Calculated properties

Ge1 O8 Ti3 [C222], T = 300 K
functional: r2SCAN
median phonon mean free path for heat conduction: 41 nm
median phonon group velocity (heat-carrying modes): 3.8 km s⁻¹
median phonon scattering time for heat-carrying modes: 8.7 ps